Calculated properties

According to r²SCAN+rVV10, C13H20BNO2 (P-1, No. 2) has an energy separation ΔE to the next valence band of 0.01 eV. At the r2SCAN level, calcium ferrite-type SrIn2O4 shows an energy separation ΔE to the next valence band of 0.00 eV. At the r2SCAN level, O7 Sr2 V2 (P-1, No. 2) shows an energy separation ΔE to the next valence band of 0.09 eV. At the r2SCAN level, Ba1 O4 U1 (Pbcm, No. 57) shows an energy separation ΔE to the next valence band of 0.00 eV. At the r2SCAN level, CeAgO(AsO4) (C2/c) shows an energy separation ΔE to the next valence band of 0.00 eV. According to r2SCAN, Ag1 Cs1 H3 Na1 (P21/m, No. 11) has an energy separation ΔE to the next valence band of 0.50 eV. At the r²SCAN+rVV10 level, O3 Sr1 Te1 (R-3, No. 148) shows an energy separation ΔE to the next valence band of 0.87 eV. At the r²SCAN+rVV10 level, C10H5IO3 (P-1) shows an energy separation ΔE to the next valence band of 0.35 eV.